First-principles data

| compound | space group | case | theory | remark | result |
|---|---|---|---|---|---|
| Hf₄Ni₇PdSn₄ | P4̄3m, cubic | - | r2SCAN+rVV10 | - | density of states within about 0.4 eV of the Fermi level 0.496 states/eV per atom; energy of mixing from HfPd2Sn and HfNi2Sn in the Fm-3m structure 12.68 meV/atom |
| NaRhF6 | Fm-3m | O substituting for F, 16.7% O | DFT-r2SCAN | doubtful: the average over energy may be far from the value at the Fermi level itself, and can even change the other way | density of states within about 0.4 eV of the Fermi level 0.106 states/eV per atom |
| AuBa₆Pt₂ | P3̄1m, trigonal | neutral Pt monovacancy, 27-atom host supercell | SG4 | - | density of states within about 0.4 eV of the Fermi level 0.749 states/eV per atom |
| CsF₆HgRb | P3m1, trigonal | - | DFT (LDA) | doubtful: the average over energy may be far from the value at the Fermi level itself, and can even change the other way | density of states within about 0.4 eV of the Fermi level 0.602 states/eV per atom |
| AuHf₄Zn₃ | Pmm2, orthorhombic | neutral Au self-interstitial, 32-atom host supercell | DFT-r2SCAN | - | density of states within about 0.4 eV of the Fermi level 0.678 states/eV per atom |
| BCaNRu | P4/nmm, tetragonal | Ir incorporated on the Ru sublattice, 25% Ir doping | TM | - | density of states within about 0.4 eV of the Fermi level 0.457 states/eV per atom |
| BiS₂Sc₄ | P2₁/m, monoclinic | - | r2SCAN+SOC | - | density of states within about 0.4 eV of the Fermi level 0.547 states/eV per atom |
| WC-type ruthenium monoboride | - | Zn incorporated on the Ru sublattice, 25% Zn doping | r2SCAN+D3(BJ) | - | density of states within about 0.4 eV of the Fermi level 0.243 states/eV per atom |
| CoRh₂Sc₄Zn | R3̄m, rhombohedral | Ir incorporated on the Rh sublattice, site fraction 1/8 | DFT-r2SCAN | - | density of states within about 0.4 eV of the Fermi level 0.499 states/eV per atom |
| mitrofanovite Pt3Te4 | R-3m | Cd substituting for Pt (next to 3 Pt and 3 Te), 1 in 12 | DFT-PBEsol | - | density of states within about 0.4 eV of the Fermi level 0.358 states/eV per atom |
| CaMg11Pd | P-1 | neutral He interstitial, 26-atom cell | HSE12s | - | density of states within about 0.4 eV of the Fermi level 0.412 states/eV per atom |
| TaAu4 | I4/mmm | - | DFT (LDA) | - | density of states within about 0.4 eV of the Fermi level 0.439 states/eV per atom |